Q: What does PET-OMat-S (machine-learned potential) give for a (010) slab of WZrHfN3 (Imm2) (4.5 Å thick)?
A: The E_surf is 0.93 J/m^2.

Task: estimate the DFT-PBEsol result for a (100) slab of zirconium silicon telluride (ZrSiTe) (P4/nmm) (9.2 Å thick).
Answer: work function φ 4.43 eV

Q: What does DFT (LDA) give for PbSn2Si (P2_1/m)?
A: The electronic density of states near the Fermi level (within about 0.2 eV) is 0.091 states/eV per atom.

Q: What does r²SCAN+D3(BJ) give for silicon replacing aluminum in AlBNP (P-6m2) (with 25% silicon)?
A: The unit cell dimension a is 3.120 Å, the c is 6.304 Å, the ⟨dNN⟩ (dopant site, 3-fold coordination) is 1.745 Å and the volume change per atom is -9.572 %.

Q: What does PBE+D3(BJ) give for BiSb3Se2Te4 (Cm)?
A: The mean interatomic distance between tellurium and its 3 nearest neighbouring atoms is 3.075 Å.

Q: What does DFT-PBEsol give for AlInZnO4 (Imma)?
A: The ΔHf is -2.09 eV atom⁻¹.

Task: estimate the RPBE result for Sc3ZrHf4Si4Ge4 (Cm) (remark: doubtful: it includes the strain energy of another functional's geometry).
Answer: ΔHf -0.71 eV atom⁻¹

Task: estimate the DFT (LDA) result for TiGeO4 (Cmmm).
Answer: computed Eg 1.15 eV

Q: What does r²SCAN+rVV10 give for a 2D sheet of FeMnP2S6 (C2) (2-layer)?
A: The computed Eg is 0.00 eV.

Q: What does HSE06@PBE give for a (001) slab of anatase hafnium oxide (I4_1/amd) (7.8 Å thick)?
A: The computed Eg is 5.51 eV.
Experimentally, bulk HfO2 (phase not stated) has a band gap of 5.5 eV.

Q: What does DFT-HSE06 give for Al2PAs (R3m)?
A: The computed direct band gap is 3.020 eV.

Q: What does DFT-PBEsol give for the (11-20) surface of ScInAl2N4 (P3m1) (8.3 Å film)?
A: The EA is 3.39 eV.

Q: What does SevenNet-0 (machine-learned potential) give for lithium replacing magnesium (site 2 of 2) in ZnMg4O5 (R-3m) (1/16 substitution)?
A: The substitution energy E_sub is 2.00 eV.

Q: What does rev-vdW-DF2 give for a 2D sheet of SnTiSe4 (Pmn2_1) (2-layer)?
A: The electronic density of states near the Fermi level (within about 0.2 eV) is 0.257 states/eV per atom.

Q: What does PBE0@PBE give for Al3GaP4 (Pm)?
A: The computed Eg is 3.05 eV.

Q: What does DFT-PBE give for a (10-10) slab of Sn3CuAu2 (P-3m1) (11.1 Å thick)?
A: The computed Eg is 0.00 eV.

Task: estimate the MACE-MPA-0 (machine-learned potential) result for GaIn2AlO6 (R3).
Answer: ΔHf -2.09 eV atom⁻¹

Task: estimate the DFT-PBEsol result for MoW3Ge3Si5 (Cm).
Answer: electronic density of states near the Fermi level (within about 0.4 eV) 0.184 states/eV per atom

Q: What does DFT-HSE06 give for a (100) slab of SiSn (Pmm2) (H-terminated 14.9 Å slab)?
A: The computed Eg is 1.32 eV.

Q: What does DFT-HSE06 give for a (001) film of GeO2 (about 9 Å thick)?
A: The computed Eg is 3.57 eV.

Q: What does WC give for a (001) slab of In2PtSr (Cmcm) (15.7 Å thick)?
A: The work function φ is 3.73 eV.

Task: estimate the GFN1-xTB (tight binding) result for CuAg3Br4 (P-43m).
Answer: aggregate compressional wave velocity VP 3.161 km/s, S-wave velocity of the polycrystalline material 1.145 km/s and Debye temperature from elastic constants 125.0 K

Q: What does PBE+D3 give for a (10-10) film of ZnTe (about 11 Å thick, with S for the outermost Te)?
A: The EA is 4.28 eV.

Task: estimate the DFT-PBE result for Ni2Pd (Immm).
Answer: net magnetic moment μ 0.57 μ_B/atom